Within r2SCAN on HSE06 geometries, a Tc_Si center in diamond cubic Si (charge +1, spin 1, about Td symmetry, nucleus: Tc with 4 Si at 2.41 to 2.42 Å, part of the defect and with the most spin) (remark: not fully relaxed) is found to have an integrated spin magnetization in the atom's Voronoi volume of 1.746 electrons. A Ni_i center in 4H-SiC (P6_3mc) (4H polytype, charge +2, spin 1, about C3v symmetry, nucleus: Ni with 6 C at 2.08 to 2.26 Å and 6 Si at 2.15 to 2.56 Å, part of the defect and with the most spin) was studied in r2SCAN on HSE06 geometries, where its integrated spin magnetization in the atom's Voronoi volume equals 1.161 electrons.